compound & space group & system & theory & remark & average defect scattering rate of 0.5 THz phonons from the force-constant difference alone [ns⁻¹] & average defect scattering rate of 1 THz phonons from the force-constant difference alone [ns⁻¹] & average defect scattering rate of 1.5 THz phonons from the force-constant difference alone [ns⁻¹] \\
\hline
ZnInGaO4 & R3m & Mg on Zn's site, ordered model, neutral, 1e20 defects/cm³ & PBEsol (partly with r2SCAN force constants) + T-matrix and Boltzmann transport & the same calculation in r2SCAN missed its lab check; the real, disordered material conducts heat much less well & 0.00030 & 0.0060 & 0.049 \\